DFT results

- adatom of iridium on the (011)-oriented surface of MnP-type IrSi terminated by silicon atoms, most stable termination, unreconstructed: RPBE + transition-state theory with r2SCAN vibrations (remark: the same calculation in r2SCAN missed its lab check on pure metals' adatoms; the perfect crystal would probably distort at 0 K; the crystal distorts easily, so it may depend on the cell) log₁₀(D⊥ / cm² s⁻¹) of the defect at 300 °C, perpendicular to [100] -13.8
- monoclinic ZrO2 (P21/c), interstitial Zr, charge +1, spin 1/2, about C1 symmetry, nucleus: Zr with 7 O at 2.13 to 2.29 Å and 1 Zr at 2.76 Å, 2.76 Å from the atom with the most spin: PBEsol on HSE06 geometries (remark: not checked against measurements) quadrupole interaction constant eQV_zz/h for zirconium-91 23.9 MHz